Simulation summary

When HfGeTe4 (Cmc21) (at 300 K) is calculated with r2SCAN+rVV10, the median group speed of heat-carrying modes in the direction of poorest heat conduction is 1.1 km s⁻¹ and the median relaxation time τ of the heat carriers in the most thermally resistive direction is 89 ps.
When La3Ni2B2N3 (I4/mmm) is calculated with r2SCAN, the energy of the highest-frequency phonon mode is 130 meV.
We ran r2SCAN on Ba6Re2ON6 (R-3) and found that its Re–N nearest-neighbor distance is 1.81 Å and its Ba–O nearest-neighbor distance is 2.72 Å.
When Mg2Cd3TeS4 (I-4m2) is calculated with HSE06 + spin-orbit coupling, the equilibrium electron-hole pair density of the undoped crystal at 900 K is 1.3e+15 cm^-3.